Calculated properties

r2SCAN predicts that Mn migration by the interstitial mechanism in ZrSi2 (space group Cmcm) (axes c < a < b) has a q_Bader(Mn) at the transition state of 0.11 e, a Mn magnetic moment at the saddle point of 3.06 μ_B, a saddle-point relaxation volume of 16.1 Å^3, a minimum Mn-Si distance at the transition state of 2.32 Å and a minimum Mn-Zr distance at the transition state of 2.68 Å.